H-covered Si(001)-2×1, band of the scissor of SiH2 bonded to two Si (2 modes per cell) at the reacting site before the step H* + H* → H2(g) (with both atoms from the first of two neighbouring top atoms that aren't dimerised (SiH-H and SiH-H); each site atom also has an outer H), 2.4 nm² cell by rev-vdW-DF2 (remark: not checked against measurements) => surface-normal component of the infrared intensity per cell 24 km/mol
amorphous SiO₂ with 4.1 OH/nm², band of the Si-O stretch of OH bonded to Si (mixed with the motion of the slab's own bonds; bend of OH bonded to Si; the higher in wavenumber of 2 such; one mode per cell) at the reacting site after the step O-H* + O-SiH3* → (O)2SiH2* + H2 (earlier: SiH3(NiPr2) binds at O-H and loses NiPr2 as HNiPr2), 1.5 nm² cell by DFT (PBEsol) (remark: one small patch, and a learned potential made the glass; the product may have lower forms) => ⟨d⟩ of the stretching bonds 1.614 Å
a-InGaZnO₄ cooled at a rate of 3 × 10¹² K/s, Zn atom (bonded to 4 O; 3.95 Å from the defect) at an O vacancy (charge 0; the missing O was bonded to 2 In, 1 Ga and 1 Zn; nearest metals Zn at 1.5 Å, In at 1.9 Å, Ga at 2.1 Å, In at 3.0 Å and Ga at 3.6 Å) by r2SCAN meta-GGA (remark: such values missed their lab check; a learned potential made the glass; includes a lasting rearrangement of the glass) => ⁶⁷Zn quadrupolar coupling constant C_Q -25.1 MHz, quadrupolar asymmetry 0.86
an O vacancy holding two H in amorphous Ga2O3, mean over sites by HSE06 hybrid DFT (remark: a learned potential made the glass; not checked against measurements) => insertion energy per H into the vacancy from H₂ gas, empty charge state 0, filled charge state 0, E_F = CBM (negative means favourable) 0.27 eV, insertion energy per H into the vacancy from H₂ gas, empty charge state +2, filled charge state 0, E_F = CBM (negative means favourable) -0.70 eV
aqueous cleavage of the Si-N bond of Si(OH)3-NH2 (a cluster model of silicon nitride) by water (helped by acetic acid), 3 further explicit waters, etchant at 1 mol/L, associative path by LC-ωPBE-D3(BJ)/SMD//B3LYP-D4 (remark: this method missed its lab check; ωB97M-V's Si-N barriers are far below those from measured etch rates) => ΔG‡(25 °C, largest rise from reactants or any earlier minimum) 18.6 kJ mol⁻¹, log10 of the per-bond transition state theory rate in s⁻¹ at 25 °C in 1 M etchant 9.5
ZnF2(110), reaction Zn(NMe2)* + F* → Zn vacancy + ZnF(NMe2)(g) at a top Zn atom (originally bonded to 5 F), 1.65 nm² cell by RPBE//r2SCAN+rVV10 (remark: not checked against measurements) => energy cost of releasing the etch product from the surface into the gas phase 0.65 eV
amorphous In-Ga-Zn oxide (In:Ga:Zn = 3:1:2), O atom (bonded to 3 In and 1 Ga; 3.35 Å from the defect) at an O vacancy (charge +2; the missing O was bonded to 3 In and 1 Zn; nearest metals In at 2.4 Å, In at 2.4 Å, In at 2.4 Å, Zn at 2.9 Å and In at 3.2 Å) by HSE06 on r2SCAN geometries (remark: such values missed their lab check; a learned potential made the glass) => C_Q (e²qQ/h) of ¹⁷O -1.68 MHz
amorphous multicomponent oxide with In, Ga and Zn cations in a mole ratio of 1:3:2, O atom (neighbours Ga at 1.87 Å (which has 4 O), In at 2.08 Å (5 O), In at 2.48 Å (6 O)), defect-free, quenched sample 1 by LAK ΔSCF on r2SCAN geometries (remark: not checked against measurements; a learned potential made the glass) => O 1s BE shift vs. mean O BE of the defect-free film -0.75 eV
the reaction W(N(CH3)2)2* → W(CH3NCH2)(N(CH3)2)* + H* on Si-terminated tetragonal WSi2(112) by rev-vdW-DF2 (remark: this method missed its lab check) => forward barrier E_a,fwd, referenced to the adsorbed reactant 0.86 eV
NH₂/NH-terminated amorphous Si₃N₄ (4.3 NH₂/nm², 4.3 NH/nm²), reaction N-H* + HfCp2Cl2 → N-Hf(C5H5)2Cl* + HCl (HfCp2Cl2 = dichlorobis(cyclopentadienyl)hafnium) at a full inhibitor layer of acetic acid (bound by AcOH + NH2* → C2H3O2* + NH3; 4.3 per nm²), less one molecule per cell,, 1.16 nm² cell by rev-vdW-DF2//r2SCAN+rVV10 (remark: not checked against measurements; a spectator ligand has slipped on or left its metal; its edge-sharing tetrahedra may be unusually reactive; one patch of a glass that a learned potential made; the slab has a lower form) => ΔE, separated reactants → adsorbed products 1.87 eV
yttrium rhodium silicide (YRh₃Si₂) (space group P6/mmm), r2SCAN structure by HSE06 hybrid DFT => average carrier speed at the Fermi level 10.1 ×10⁵ m/s
gaseous GaHMe, name: hydrido(methyl)gallium by PBE0-D3(BJ)//ωB97X-D3(BJ) (remark: not checked against measurements) => vertical IP 7.47 eV, adiabatic ionisation energy 6.43 eV, vertical electron affinity 0.52 eV, adiabatic electron affinity 0.95 eV, vertical detachment energy of the anion 1.26 eV
the reaction MoO(OH)Cl2* → MoO2Cl2* + H* on Mo(321) by rev-vdW-DF2 (remark: this method puts whole depositions too far uphill) => reaction energy relative to isolated adsorbed species, without coadsorbate interactions -0.85 eV
Al₂O₃ on InGaZnO₄ (both amorphous), O vacancy with added NH (charge +2; 1.4 Å into the amorphous InGaZnO4 from the interface; nearest its centre are N at 1.4 Å, H at 1.4 Å and O at 1.8 Å) in a stack by PBEsol on HSE06 geometries (remark: atoms' shifts narrowly missed their lab check; one small model of the interface; includes a wider rearrangement of the stack; the passivant doesn't stay bonded at the defect) => change in initial-state O 1s binding energy caused by the defect at one atom 2.9 Å from its centre 3.63 eV, change in initial-state Zn 2p binding energy caused by the defect at one atom 3.4 Å from its centre -0.13 eV, change in initial-state O 1s binding energy caused by the defect at one atom 3.5 Å from its centre 0.14 eV, change in initial-state Zn 2p binding energy caused by the defect at one atom 3.6 Å from its centre 0.22 eV, change in initial-state In 3d binding energy caused by the defect at one atom 3.6 Å from its centre 0.20 eV, defect-induced chemical shift of the oxygen 1s binding energy (initial state, one atom, lower-valued of 2 environments at 3.7 Å from the defect centre) 0.20 eV
bare TiN(100) surface, tricarbonyl(trimethylenemethane)ruthenium adsorbed on a full inhibitor layer of HCOOH (bound by HCOOH → CHO2* + ½ H2; 5.6 per nm²), less one molecule per cell,, 1.78 nm² cell by optB88-vdW//r2SCAN+rVV10 (remark: not checked against measurements) => energy change on adsorption of the intact molecule (negative if bound) -1.09 eV
bare Ag(111), ordered monolayer of the thiol C10H5F17S (R-SH → RS* + ½ H2, R = 1H,1H,2H,2H-perfluorodecyl), 2.32 molecules per nm², 1 per cell by rev-vdW-DF2 (remark: this kind of calculation missed its lab check; without the metal adatoms that real thiolates bind; such tilts were far too large) => tail-group tilt (from surface normal) 55 °
a shorted capacitor of tetragonal (P4mm) BaTiO3 (001) between RuO2-ended SrRuO3(001) electrodes, 17 cation planes thick, ending in BaO, cubic perovskite SrRuO3 strained to fit the film, abrupt single-domain model, with Sr in place of all the outermost cations at its top interface, polarized away from the top interface by r2SCAN+rVV10 (remark: not checked against measurements; sensitive to spin) => E_⊥ in the film (normal to the film plane, negative if opposing P) -2.4 MV/cm
gaseous Pd(OAc), name: (acetato)palladium by ωB97M-V//ωB97X-D3(BJ) (remark: lacks the spin-orbit correction) => energy change of the anion on optimisation from the neutral geometry to a rearranged minimum -0.58 eV
the reaction Ru(PhEt)(chd)* → Ru(PhEt)* + chd* on Ru(10-15), PhEt: ethylbenzene, chd: 1,3-cyclohexadiene by RPBE//rev-vdW-DF2 (remark: a bond is so stretched that an adsorbate may be little more than its pieces) => forward barrier E_a,fwd, referenced to the adsorbed reactant 0.65 eV
gaseous AlMe2I, name: iododimethylaluminium by r2SCAN-D4//ωB97X-D3(BJ) (remark: not checked against measurements) => adiabatic electron affinity 0.71 eV, vertical detachment energy of the anion 1.59 eV
CH₃F adspecies on the Si termination of tetragonal MoSi₂(112) by r2SCAN+rVV10//rev-vdW-DF2 (remark: the same calculation in rev-vdW-DF2 missed its lab check) => surface binding energy of the adsorbate, E_b (negative if bound) -0.25 eV, reaction energy to form it from the gases CH₄, HF and H₂ 0.95 eV
Br-covered NiAl(110) at a coverage of 4.3 Br atoms/nm², starting from the clean surface, 0.92 nm² cell by RPBE//r2SCAN+rVV10 (remark: r2SCAN+rVV10 missed its lab check on level shifts) => surface work function 4.19 eV, Δφ vs. the unmodified surface -0.43 eV
amorphous Ga-Zn mixed oxide with a molar Ga-to-Zn ratio of 2:1, Ga atom (bonded to 4 O; to 5 O without the defect; 1.90 Å from the defect) at an O vacancy (charge +2; the missing O was bonded to 1 Ga and 2 Zn; nearest metals Ga at 1.9 Å, Zn at 2.9 Å, Ga at 2.9 Å, Zn at 3.0 Å and Zn at 3.1 Å) by LAK on r2SCAN geometries (remark: such values missed their lab check; a learned potential made the glass) => C_Q(⁷¹Ga) 40.0 MHz
monoclinic hafnium dioxide, N at the O position, charge +4, at a 3-fold site of O, C1 symmetry, local vibrational mode: the highest of 2 by PBEsol at r2SCAN's lattice (remark: its lab check passed, but had no case like this) => harmonic frequency 1097 1/cm
NO on defective single-layer MoS₂ (unsupported), with 1 in 16 S sites of the top S layer vacant, coverage 0.72 per nm², intact by r2SCAN+rVV10 => surface preparation energy (distortion to the adsorption geometry) 0.09 eV, distortion energy of the adsorbate, E_dist,ads 0.41 eV, interaction energy of the deformed adsorbate and surface -3.19 eV, E_ads,nl (nonlocal dispersion part of the adsorption energy) -0.23 eV, ΔE_ZPE on adsorption 0.06 eV, largest harmonic wavenumber of the adsorbed species 1279 1/cm
gas-phase reaction RuO4 → RuO3 + O by PBE0-D3(BJ) (remark: not checked against measurements) => molar enthalpy of reaction at 298 K 372.8 kJ mol⁻¹, entropy change of the reaction at 298 K and 1 bar 162 J/(mol K)
surface decomposition of RuCl(CO)₃* to Ru(CO)₃* + Cl* on the Al termination of RuAl(100) by rev-vdW-DF2 (remark: this method missed its lab check) => forward barrier E_a,fwd, referenced to the adsorbed reactant 0.14 eV
wurtzite GaN (space group P63mc), Sb on Ga's site, in its lowest form at each charge by HSEsol (remark: not checked against measurements) => double donor level (2+/+) above E_v 2.57 eV, pressure coefficient of ε(+2/+1) − E_V 16 meV/GPa, pressure coefficient of E_C − ε(+2/+1) 21 meV/GPa
diamond-cubic germanium, substitutional Cr dopant, net spin 2 μB at charge 0 and 3 μB at charge -1 by DD-r2SCAN (remark: may be a broken-symmetry spin state; such values missed their lab check) => emission FWHM at 0 K for hole capture in charge state -1 0.08 eV
amorphous In-Ga-Zn oxide (In:Ga:Zn = 3:1:1), O atom (bonded to 2 In and 1 Zn; 2.76 Å from the defect) at an O vacancy (charge 0; the missing O was bonded to 2 In and 2 Zn; nearest metals In at 1.8 Å, Zn at 2.0 Å, Zn at 2.1 Å, In at 2.4 Å and Zn at 3.2 Å) by LAK on r2SCAN geometries (remark: such values missed their lab check; a learned potential made the glass) => C_Q (e²qQ/h) of ¹⁷O -3.03 MHz
the first transition state in the aqueous oxidation of the Si-H bond of Si(GeH3)2(SiH3)-H (a cluster model of SiGe) by H2O2, 3 further explicit waters, etchant at 1 mol/L, multistep oxidation; at this point: Si-O forms and 2 H transfers by B3LYP-D4/C-PCM => Si–H(leaving group) distance 1.493 Å, imaginary-mode frequency ν_i (magnitude) 498 1/cm, d(Si–O) of the forming bond 1.970 Å, angle between the forming bond and the leaving-group bond 87 °
bare α-Al2O3(0001), etch step (*F)2(*O)3AlF → the surface without it + AlF3(g) (AlF3 leaving; once the site has reacted with 3 HF), 1.37 nm² cell by HSE06-D3(BJ)//r2SCAN+rVV10 (remark: not checked against measurements; it's only for a move to another site; the saddle may be that of another motion) => kinetic barrier 3.78 eV